DFT results

## antiperovskite Ti3InC (Pm-3m)
PBEsol results
mean atomic volume: 14.8 Å³/atom

## rhombohedral antimony (R3̄m), -1% biaxial strain in the (10-10) plane
PET-OMAD-S (machine-learned potential) results
strain energy: 1.260 meV/atom
average in-plane stress (tensile positive): -0.683 GPa

## sodium indate (R3̄m)
optB88-vdW results
electron effective mass: 0.26 m0

## ScCu₂ (I4/mmm)
PET-OMAD-S (machine-learned potential) results
mean atomic volume: 14.5 Å³/atom